When CuZr2NbS6 (P312) is calculated with r²SCAN+rVV10, the theoretical energy band gap is 0.00 eV. When cubic Cs2RbInCl6 (cesium rubidium indium chloride) (Fm-3m) is calculated with r²SCAN+rVV10, the bulk modulus is 21 GPa. When BaPd2Ga (Pmmn) is calculated with r²SCAN+rVV10, the ΔH<sub>f</sub> is -0.72 eV atom⁻¹. We ran GW (G0W0 from r²SCAN) on KHSO4 (P1) (start: r²SCAN) and found that its theoretical energy band gap is 9.60 eV. When Na<sub>3</sub>LaSb<sub>2</sub> (Pmn2<sub>1</sub>, no. 31) is calculated with r²SCAN+rVV10, the volume is 29.7 Å3/atom. We ran r²SCAN+rVV10 on RbCu<sub>2</sub>As<sub>4</sub> (P4<sub>2</sub>/mmc, no. 131) and found that its net spin moment is 0.00 μB/atom. We ran r2SCAN on ScTiNi<sub>2</sub>Ga<sub>2</sub> (P6<sub>3</sub>/mmc, no. 194) and found that its net spin moment is 0.00 μB/atom. When AgTiVS<sub>4</sub> (Imma, no. 74) is calculated with r2SCAN, the net spin moment is 0.00 μB/atom. We ran r²SCAN+rVV10 on MnNb<sub>2</sub>S<sub>4</sub> (Pnnm, no. 58) and found that its mass density is 4.99 g/cm3, its energy relative to the most stable decomposition products is -37 meV/atom and its E<sub>coh</sub> is 5.51 eV atom⁻¹. In the lab, Mn0.5NbS2 (alloy, hexagonal) shows a density of 4.71 g/cm³. We ran r²SCAN+rVV10 on Li<sub>2</sub>Ca<sub>3</sub>Sb<sub>4</sub> (P2<sub>1</sub>/c, no. 14) and found that its energy relative to the most stable decomposition products is 64 meV/atom. We ran PBE on Na2SO4 (I-42d) and found that its theoretical energy band gap is 4.79 eV. When the MgZn2-type ThTc<sub>2</sub>(10-10) surface is calculated with r2SCAN, the work function is 2.91 eV.